Within r2SCAN meta-GGA, Co2NiPd (P4/mmm) is found to have a net magnetization of 1.25 μB/atom.

CoOF (P21/m) was studied in r2SCAN+U+rVV10, where its net magnetization equals 0.00 μB/atom.

Within r2SCAN meta-GGA, YInW2N6 (#146) is found to have a net magnetization of 0.00 μB/atom.

Within r2SCAN meta-GGA, Ba2GeSiP4 (#13) is found to have a net magnetization of 0.00 μB/atom.

SrGeO2 (Pbcm) was studied in r2SCAN meta-GGA, where its net magnetization equals 0.00 μB/atom.

Within r2SCAN meta-GGA, CuGa2Si2N5 (P1) is found to have a net magnetization of 0.00 μB/atom.

Within r2SCAN meta-GGA, Cu2Zn (#225) is found to have a net magnetization of 0.00 μB/atom.

Within r2SCAN+rVV10, HfNiAs2 (P4/nmm) is found to have a net magnetization of 0.00 μB/atom.

SrInRuO5 (Fddd) was studied in r2SCAN meta-GGA, where its net magnetization equals 0.00 μB/atom.

Within r2SCAN+rVV10, Zr5P10O28F14 (#12) is found to have a net magnetization of 0.00 μB/atom.

Within r2SCAN meta-GGA, Ag2Nb2S5 (Pnma) is found to have a net magnetization of 0.00 μB/atom.

HfNbMn3Fe (#186) was studied in r2SCAN meta-GGA, where its net magnetization equals 0.00 μB/atom.

CsLiFeCrV2O9 (#11) was studied in r2SCAN meta-GGA, where its net magnetization equals 0.00 μB/atom.

Within r2SCAN meta-GGA, Pd5C3Bi (#15) is found to have a net magnetization of 0.00 μB/atom.

Within r2SCAN+U, La4Cu3FeO12 (R-3) is found to have a net magnetization of 0.15 μB/atom.

Ru was studied in r2SCAN meta-GGA, where its net magnetization equals 0.00 μB/atom.